Q: What does r²SCAN on HSE06 geometries give for a defect pair of indium-site zinc and indium-site tin (Zn_In–Sn_In) in bixbyite diindium trioxide (charge +1, spin 1/2, on the In site with 6 O at a mean 2.19 Å and the In site with 6 O at a mean 2.19 Å, about C1 symmetry, nucleus: In with 6 O at 2.15 to 2.27 Å, 2.27 Å from the atom with the most spin) (remark: a lower, rearranged state exists; the isotropic part lacks core polarization)?
A: The ¹¹⁵In isotropic hyperfine constant is -58.7 MHz and the anisotropic ¹¹⁵In hyperfine interaction constant b (A∥ = a + 2b) is -1.91 MHz.

Q: What does DD-PBE0 on HSE06 geometries give for a defect pair of phosphorus-site sulfur and phosphorus-site oxygen (S_P–O_P) in zinc-blende indium monophosphide (charge +1, spin 1/2, about Cs symmetry, nucleus: In with 1 O at 2.31 Å and 3 P at 2.56 to 2.58 Å, 3.73 Å from the atom with the most spin) (remark: this charge is never the stable one; the isotropic part lacks core polarization)?
A: The ¹¹⁵In isotropic hyperfine constant is 385 MHz and the anisotropic ¹¹⁵In hyperfine interaction constant b (A∥ = a + 2b) is 21.4 MHz.